Simulation summary

| formula | space group | case | theory | remark | result |
|---|---|---|---|---|---|
| orthorhombic Mn2Ir | Cmmm | - | DFT (r2SCAN) | - | ρ 12.13 g/cc; energy above the convex hull of competing phases -21 meV/atom; cohesive energy 4.95 eV per atom; density of states at the Fermi energy 0.26 per eV per atom |
| tetragonal Rb2KI2 | P4/nmm | - | rev-vdW-DF2 | - | mean atomic volume 55 Å³ per atom |
| K2Na3SiP3 | P21/c | (110) surface | DFT (r2SCAN) | perhaps lowered by a distortion | surface energy γ 0.3 J m⁻² |
| orthorhombic LaCu3O6 | Cccm | - | DFT (r2SCAN) | - | ρ 5.09 g/cc; energy above the convex hull of competing phases 121 meV/atom; cohesive energy 4.60 eV per atom |
| orthorhombic LaYGa2O6 | Ibca | - | DFT (r2SCAN) | - | formation enthalpy -3.0 eV per atom |
| triclinic IrMoO5 | P-1 | - | r²SCAN+rVV10 | - | mean atomic volume 11 Å³ per atom |
| V3O4 | I41md | - | DFT (r2SCAN) | - | mean atomic volume 11 Å³ per atom |
| monoclinic NaAg2Fe5S9 | P21 | - | hybrid DFT (HSE06) | - | calculated smallest valence-to-conduction band separation at the same k-point 1.63 eV |